* tetragonal CsRbLi₂Se₂ in P4mm, on the lattice of CsKLi2Se2: M06-SX computed electronic band gap 3.4 eV
* InGeS3 in C2/m, -1% biaxial strain in the (001) plane: TASK computed electronic band gap 1.6 eV